Simulation summary

zinc-blende GaP [F-43m], (110) surface, 5.8 Å film
functional: DFT (PBEsol)
mean nearest-neighbour (NN) spacing: 2.337 angstrom
film thickness t from the outermost nuclear positions: 4.269 angstrom
min. internuclear distance: 2.321 angstrom

hexagonal SnAgAu₂ [P-6m2], (11-20) face, thickness t = 4.2 Å
functional: DFT-LDA
mean nearest-neighbour (NN) spacing: 2.670 angstrom
film thickness t from the outermost nuclear positions: 2.280 angstrom
min. internuclear distance: 2.650 angstrom

hexagonal Zr₃Hf [P6₃/mmc], (0001) face, thickness t = 5.1 Å
functional: DFT (PBEsol)
mean nearest-neighbour (NN) spacing: 2.916 angstrom
film thickness t from the outermost nuclear positions: 2.316 angstrom
min. internuclear distance: 2.916 angstrom

rhombohedral VTaC₂ [R-3m], (11-20) face, thickness t = 6.2 Å
functional: DFT (PBE)
mean nearest-neighbour (NN) spacing: 2.029 angstrom
film thickness t from the outermost nuclear positions: 4.623 angstrom
min. internuclear distance: 1.942 angstrom